Pb2LaNbS5O (Pmm2) was studied in PBEsol, where its E_form equals -1.10 eV atom⁻¹. Within MACE-MPA-0 (machine-learned potential), NiCr2Te4 (C2/m) is found to have an E_form of -0.19 eV atom⁻¹. Within PBE, AlCTa2 (R-3m, rhombohedral) (remark: doubtful: it includes the strain energy of another functional's geometry) is found to have an E_form of -0.44 eV atom⁻¹. Within PBEsol, Li3LaAg4 (Im-3m) is found to have an E_form of -0.04 eV atom⁻¹. S3Se3Sn2Ti (P3m1, trigonal) was studied in r2SCAN (remark: doubtful: it includes the strain energy of another functional's geometry), where its E_form equals -0.75 eV atom⁻¹. Within LDA, HfN6Nb3Ti2 (Pmm2, orthorhombic) (remark: doubtful: it includes the strain energy of another functional's geometry) is found to have an E_form of -1.73 eV atom⁻¹. Within r2SCAN, niobium(V) oxide (Cm, monoclinic) is found to have an E_form of -2.84 eV atom⁻¹. In experiments on Nb2O5 (phase not stated), the formation enthalpy is -1900.8 kJ/mol (298 K). Within PBEsol, Ga2GeO7Si (Cm, monoclinic) is found to have an E_form of -2.07 eV atom⁻¹.